Calculated properties

clean (0001) surface of ruthenium, (cyclopentadienyl)tris(dimethylamido)hafnium adsorbed on a full inhibitor layer of C6H6 (bound by C6H6 → C6H6*; 2.5 per nm²), less one molecule per cell,, at a gas pressure of 10 Pa, in a 1.57 nm² simulation cell by transition-state theory on rev-vdW-DF2//r2SCAN+rVV10 (remark: not checked against measurements; with estimated vibrations) -> common logarithm of the fraction of sites occupied by the intact molecule at equilibrium at 250 °C, disregarding reactions -5.8
the reaction CH3CHC(O)CCHC* → CH2CHC(O)CCHC* + H* on Mo(110) by RPBE//rev-vdW-DF2 -> activation energy from the adsorbed reactant 0.43 eV
freestanding (111)-oriented ZrO2 thin film 2 cation layers thick, cut from the ferroelectric orthorhombic Pca2_1 phase, P_s along c, 1 × (F⁻ adsorbed on the + face, F replacing O on the − face) per cell of area 46 Å² by r2SCAN on r2SCAN+rVV10 geometries (remark: not checked against measurements) -> surface formation energy (mean of both faces, relative to the crystal and free HF and H2O at 0 K) 0.76 J/m^2, formation energy relative to bulk monoclinic P21/c and gas-phase HF and H2O at 0 K 590.4 meV per cation, bulk energy difference ΔE, parent phase minus monoclinic (P21/c) phase 50.0 meV per cation, energy change ΔE on adding charges to the faces of the bare film by uptake of HF and loss of H2O (per pair, negative when favoured) -2.703 eV, E_vac(P+ face) − E_vac(P− face) 0.57 eV
Dy2O3 (Ia-3), interstitial H by HSE06 hybrid DFT (remark: this charge state isn't settled) -> distance between H and its nearest neighbor O in the +1 charge state 0.99 Å, distance between H and its nearest neighbor Dy in the -1 charge state 2.29 Å
bare a-InGaZnO4, surface Zn atom (bonded to 4 O; 1.6 Å below the adsorbate-free surface's top heavy atom) beside reacted Ta(NMe2)5 (split into C8H24N4Ta (on Ga and O) and C2H6N (on Ga)), at a coverage of 0.86/nm² by r2SCAN ΔSCF on r2SCAN+rVV10 geometries (remark: its lab check passed, but had no case like this; one small patch, and a learned potential made the glass; its calibration, in a metal, may not carry over; other products may be lower) -> E_B(Zn 2p3/2) (adsorbate-free surface E_vac = 0, calibrated to one experimental line) 1027.04 eV
C_Si defect near the polar-face SiO2/4H-SiC interface, 1.4 Å from the SiO2/4H-SiC(000-1) interface (C face, interface 2), on the SiC side, site bonded to 4 C by HSE06 hybrid DFT (remark: one site in one model; includes a wider rearrangement of the stack; this method missed its lab check; includes rebonding) -> configuration coordinate displacement ΔQ for the +2/0 transition 10.7 amu^½ Å
gaseous Ga(C5Me5)Me2, name: dimethyl(pentamethylcyclopentadienyl)gallium by ωB97M-V without VV10//ωB97X-D3(BJ) -> μ 0.34 D
β-Si3N4 (P63/m), Cd on Si's site, in its lowest form at each charge by r2SCAN meta-GGA (remark: the spin is unsure; the supercell may bias an open shell's anisotropy; not checked against measurements) -> biaxial strain coefficient of the formation energy, (001) plane, tensile strain positive, charge state q = 0 -385 meV/%, dE_f/dε for uniaxial stress ∥ [100] (ε > 0 in tension, q = 0, min. over orientations) -180 meV/%, strain sensitivity of the defect formation energy under [100] uniaxial tensile stress, signed maximum over orientations (q = 0) -38 meV/%